With one-shot HSE06 on r2SCAN+rVV10 orbitals and geometries, we obtain for a free-standing (001) film of 6 cation layers cut from polar orthorhombic (Pca21) Hf0.5Zr0.5O2 (polar axis c, Hf and Zr in alternate planes, with 1 H2O taken up on each face and 1 × (H⁺ taken off on the positive face and H⁺ added on the negative face) per 26 Å² cell) (remark: not checked against measurements; sensitive to the arrangement of H; the k-mesh can miss a band edge) an ionization potential (IP) on the positive-polarization side of 7.67 eV, an IE of the P⁻ face of 6.57 eV, an EA (positive polar face) of 2.20 eV, an electron affinity (negative polarization face) of 1.11 eV and a calculated band-gap energy (counting any surface states) of 5.5 eV.
With one-shot HSE06 on r2SCAN+rVV10 orbitals and geometries, we obtain for an unsupported 5-cation-layer HfO2 (-111) slab cleaved from the monoclinic P21/c phase (adsorbate density 1 HF/44 Å² on each face) (remark: not checked against measurements; sensitive to the arrangement of H; the k-mesh can miss a band edge) an ionisation energy on the higher-vacuum-level side of 8.32 eV, an ionization energy (IE) on the side with the lower vacuum energy of 7.59 eV, a χ (face with higher E_vac) of 2.47 eV, a lower-vacuum-level-side electron affinity of 1.75 eV and a calculated band-gap energy (counting any surface states) of 5.8 eV.